DFT results

BaSrCuO3 in C2/m, (100) slab, top layer BaSrO2, then Cu2O2
functional: r2SCAN meta-GGA
displacement of surface barium atoms away from the middle of the slab: 0.09 Å
displacement of surface strontium atoms away from the middle of the slab: -0.05 Å
displacement of surface oxygen atoms away from the middle of the slab: -0.01 Å

SrMgAu2Ga2 in P-3m1, (10-10) slab, top layer SrMg, then AuGa and, on the other side, top layer AuGa, then AuGa
functional: r2SCAN meta-GGA
γ_avg: 1.10 J/m^2
average of the principal surface stresses (mean of both faces, tension positive): 0.4 N/m

FeSbO2F2 in C2/c, (110) slab, top layer half a plane of F, then half a plane of Fe, F, half a plane of F and SbO
functional: r2SCAN+U
magnetization integrated within the sphere around each topmost Fe atom: 3.75 μB

BaY2CuO5 in Pnma, (001) surface, ending in Cu over 2 O, from the bulk band edges
functional: HSE06 hybrid DFT
EA: 1.38 eV

Cu2GaAlTe4 in I-4, hydrogen at an interstitial site (H_{i}), under the most favorable growth conditions for the defect
functional: r2SCAN+rVV10 with HSE06 band edges
E_form at the VBM (q = +1): 1.44 eV
E_form at the VBM (q = -1): 2.51 eV
E_form at the VBM (q = -2): 4.76 eV

LaVO4 in P21/c, interstitial H, in the growth that favours it most
functional: r2SCAN with HSE06 band edges
formation energy for EF in the middle of the band gap: 0.24 eV

MnCoSi0.5Ge0.5 in Pnma, random alloy
functional: r2SCAN meta-GGA
average sphere-integrated spin moment magnitude per Mn atom: 3.44 μB
average sphere-integrated spin moment magnitude per Co atom: 0.80 μB
average sphere-integrated spin moment magnitude per Ge atom: 0.09 μB
average sphere-integrated spin moment magnitude per Si atom: 0.10 μB

wurtzite ZnO, neutral oxygen monovacancy (V_{O}), neutral
functional: CCSD(T) embedded in RPA+
remark: this method missed its lab check
defect formation energy (reference: ½ O2, isolated molecule): 4.57 eV

ScAsS3 in Pnma, substitutional nickel impurity at the scandium site (Ni_{Sc})
functional: HSE06 hybrid DFT
(+1/0) thermodynamic transition level above the valence band edge: 0.35 eV
(+1/0) thermodynamic transition level below the conduction band edge: 1.24 eV
(0/-1) thermodynamic transition level above the valence band edge: 0.65 eV
(0/-1) thermodynamic transition level below the conduction band edge: 0.94 eV

Cu6Zn3Sn3Se4S8 in Cm, (010) slab, top layer Cu6S6, then Zn3Sn3Se4S2, from the bulk band edges
functional: r2SCAN meta-GGA
ionization energy: 5.59 eV

Na3AgO2 in Ibam, self-trapped electron
functional: r2SCAN meta-GGA
remark: no self-trapped carrier was found
trapping energy E_trap: 0.00 eV

CuHPO4 in R-3, (10-11) slab, top layer CuHO2, then O and O, from the bulk band edges
functional: HSE06 hybrid DFT
ionization energy: 8.80 eV